DFT results

Crystal & Case & Theory & Remark & Result \\
\hline
gaseous SiClI(CH3)2 & - & ωB97X-D3(BJ) & - & net dipole moment 2.46 D \\
gaseous MoH(EtCp)2I & - & ωB97X-D3(BJ) & - & net dipole moment 5.47 D \\
gaseous TeCl(OtBu) & name: (tert-butoxo)chlorotellurium & ωB97M-V without VV10//ωB97X-D3(BJ) & - & net dipole moment 2.48 D \\
gaseous CoCp(CO)(NMe3) & name: carbonyl(cyclopentadienyl)(trimethylamine)cobalt & ωB97M-V without VV10//ωB97X-D3(BJ) & a ground state's spin is unsure & net dipole moment 4.52 D \\
gaseous Ta(PH2)(CO)4 & - & ωB97X-D3(BJ) & - & net dipole moment 1.21 D \\
gaseous Hf(NHSiH2NHSiH2(cyclo[C(CH3)CHCHCHCH]))(MeCp)(CH3)2 & - & ωB97X-D3(BJ) & - & net dipole moment 1.34 D \\
gaseous Hf(OSiH2OSiH2(cyclo[C(CH3)CHCHCHCH]))(CH3O)(MeCp)(CH3) & - & ωB97X-D3(BJ) & - & net dipole moment 2.16 D \\
gaseous MoH(N(SiH3)2)(CO)5 & - & ωB97X-D3(BJ) & - & net dipole moment 2.03 D \\
gaseous Dy(C5H5)2Cl & from the crystal with space group P212121, 4 formula units per primitive cell & rev-vdW-DF2 & - & permanent electric dipole moment (μ) 3.32 D \\
gaseous Ru(NH2)2(tmm)(CO)2 & tmm: trimethylenemethane & ωB97X-D3(BJ) & a species has a lower, rearranged form & net dipole moment 0.10 D \\
gaseous Ti((CH3)3CNH)(CH3)Cl2 & - & ωB97X-D3(BJ) & - & net dipole moment 3.73 D \\
gaseous Si(CH3)2(NH2)2 & - & ωB97X-D3(BJ) & - & net dipole moment 0.10 D \\
gaseous C3H6NSb (SMILES [CH3][Sb]([CH3])[C]#N) & from the crystal with space group C2/c, 4 formula units per primitive cell & rev-vdW-DF2 & - & permanent electric dipole moment (μ) 4.85 D; lowest harmonic vibrational frequency 95 1/cm; average Sb–C bond length 2.169 Å \\
gaseous OsO3(BCl2O)Cl & - & ωB97X-D3(BJ) & - & net dipole moment 1.53 D \\
gaseous Zn(C8H14NO)2 (C8H14NO has SMILES CC([O-])=CC(C)=NC(C)C) & from the crystal with space group Iba2, 4 formula units per primitive cell & rev-vdW-DF2 & - & permanent electric dipole moment (μ) 2.95 D; lowest harmonic vibrational frequency 35 1/cm; average Zn–O bond length 1.963 Å; average Zn–N bond length 1.986 Å \\
gaseous CH3CH2NH2 & - & PBE0-D3(BJ) & - & molecular dipole 1.29 D; E_HOMO -6.87 eV; theoretical frontier orbital energy gap 6.68 eV; ZPE 243.9 kJ mol⁻¹; standard-state entropy at 298 K 272 J/(mol K) \\
gaseous TaBr4F & - & ωB97X-D3(BJ) & - & net dipole moment 0.15 D \\
gaseous Hf(iPr-amd)2Cl2 & from the crystal with space group P21/c, 8 formula units per primitive cell, hypothetical packing copied from the Zr analogue & rev-vdW-DF2 & - & permanent electric dipole moment (μ) 5.80 D; average Hf–Cl bond length 2.398 Å; average Hf–N bond length 2.208 Å \\
gaseous Ru(OC6H5)Cp(CO)2 & - & ωB97X-D3(BJ) & - & net dipole moment 5.69 D \\
gaseous Al3(C6H18PSi2)3H6 (C6H18PSi2 has SMILES C[Si](C)(C)[P-][Si](C)(C)C) & from the crystal with space group P63 & rev-vdW-DF2 & - & permanent electric dipole moment (μ) 0.81 D; lowest harmonic vibrational frequency 24 1/cm; average Al–P bond length 2.424 Å \\
gaseous Rh(PF3)4 & - & ωB97X-D3(BJ) & - & net dipole moment 0.02 D \\
gaseous MoH(CH2CHCHCH2)2I & - & ωB97X-D3(BJ) & a species has a lower, rearranged form & net dipole moment 4.38 D \\
gaseous Ru(C2H5)(acac)2I(CO) & acac: acetylacetonate & ωB97X-D3(BJ) & - & net dipole moment 5.46 D \\
gaseous V(C11H21Si2)2 (C11H21Si2 has SMILES C[Si](C)(C)c1cc[c-]([Si](C)(C)C)c1) & from the crystal with space group C2/c, 2 formula units per primitive cell & rev-vdW-DF2 & - & permanent electric dipole moment (μ) 0.01 D; lowest harmonic vibrational frequency 23 1/cm; average V–C bond length 2.261 Å \\
gaseous ScClF2 & - & ωB97X-D3(BJ) & - & net dipole moment 0.57 D \\
gaseous Li4(C4F9O)4 (C4F9O has SMILES [O-]C(C(F)(F)F)(C(F)(F)F)C(F)(F)F) & from the crystal with space group P21/c, 4 formula units per primitive cell & rev-vdW-DF2 & - & permanent electric dipole moment (μ) 0.00 D; average Li–F bond length 2.386 Å; average Li–O bond length 1.962 Å; mean d(Li···Li), bridged 2.755 Å \\
gaseous NbCl5(SMe2) & name: pentachloro(dimethyl sulfide)niobium & ωB97M-V without VV10//ωB97X-D3(BJ) & - & net dipole moment 4.46 D \\
gaseous Ta(SiCl2CH3)(CH3)2Cl2 & - & ωB97X-D3(BJ) & - & net dipole moment 2.13 D \\
gaseous Si(CH3)3(N(C(CH3)(NCH(CH3)2))(CH(CH3)2)) & - & ωB97X-D3(BJ) & - & net dipole moment 2.24 D \\
gaseous BiBr3 & from the crystal with space group C2/m, 2 formula units per primitive cell & rev-vdW-DF2 & - & permanent electric dipole moment (μ) 3.18 D; lowest harmonic vibrational frequency 60 1/cm \\
gaseous Cr(C4H7)(C5H5)(CO)2 (C4H7 has SMILES C=C([CH2-])C) & from the crystal with space group P21/c, 4 formula units per primitive cell & rev-vdW-DF2 & - & permanent electric dipole moment (μ) 4.51 D; lowest harmonic vibrational frequency 28 1/cm; average Cr–C bond length 2.121 Å \\
gaseous MoO(OH)(SH)Br2 & - & ωB97X-D3(BJ) & - & net dipole moment 1.98 D \\